SevenNet-0 (machine-learned potential) gives the (100) surface of UBiTe (space group P4/nmm) (6.5 Å film) a surface energy of 0.46 J/m2.

LDA predicts that the (112̄0) facet of BaGaPd₂ (space group #166) (8.8 Å thick film) (remark: doubtful: it includes the strain energy of another functional's geometry) has a surface energy of 1.02 J/m2.

HSE06 gives the (010) surface of Sr2IrAuIn4 (space group Amm2) (9.0 Å film) a density of states within about 0.2 eV of the Fermi level of 0.439 states/eV per atom.

rVV10 gives a neutral H interstitial in HPbSeBr (space group C2/m) (24-atom cell, from the pure elements) a defect formation energy of 0.90 eV.

PBEsol predicts that the (0001) facet of ErH₃O₃ (space group #176) (7.0 Å thick film) (remark: not the ground state) has an electron affinity of 3.87 eV.

r2SCAN+rVV10 gives the (101̄0) facet of K₂Mg₂O₇Si₂ (space group #162) (4.4 Å thick film) an ionization energy of 4.42 eV.

vdW-DF-C09 gives the (101̄0) facet of Au₂Cu (space group #189) (13.0 Å thick film) a work function of 4.92 eV.

HSE06+D3(BJ) gives a sheet of VPt2S4Te2 (space group C2/m) (1 layer) (remark: doubtful) a net moment of 0.14 μB/atom.

PET-MAD-S 1.6 (machine-learned potential) gives NRhZr₃ (space group #63) (remark: without LO-TO splitting) a top optical phonon of 500 cm-1.

PBEsol gives AlTa₂W (space group #123) a density of states within about 0.4 eV of the Fermi level of 0.589 states/eV per atom, a shear modulus (Hill average) of 92.58 GPa, a Young's modulus (Hill average) of 241.9 GPa, an elastic constant C11 of 291.0 GPa, an elastic constant C12 of 180.6 GPa and an elastic constant C13 of 153.5 GPa.

r2SCAN predicts that the (100) facet of Ba₆InMg₂ (space group #69) (9.1 Å thick film) has a mean distance to the nearest neighbour of 3.611 Å, a distance between the film's outermost nuclei of 6.187 Å and a shortest distance between two atoms of 3.526 Å.

PBEsol predicts that Ru substituting for Ir (site 1 of 2) in Ti2MnIr2NiAl2 (space group P-4m2) (1 in 8) has a substitution energy of 0.64 eV.

r2SCAN predicts that the (100) surface of In5GaAs2Sb4 (space group C2) (6.7 Å film) has an ionization energy of 4.93 eV.

HSE06 gives substitutional Fe on the Ge site (FeGe) (site 3 of 3) in calcium metagermanate wollastonite (1 out of 6) a theoretical widest gap near the Fermi level of 2.545 eV, a theoretical gap between filled and empty levels of 2.545 eV, a net spin moment of the cell of 4 μB and a largest spin moment on one atom of 3.118 μB.

HSE12 gives the (001) facet of AlMo₃V₃ (space group #2) (11.4 Å thick film) (remark: doubtful: it includes the strain energy of another functional's geometry) a surface energy of 2.80 J/m2.

r2SCAN+SOC gives substitutional S on the P site (SP) in ordered ZnSiP₀.₅As₁.₅ (space group #5) (1 out of 4) a substitution energy of 0.81 eV.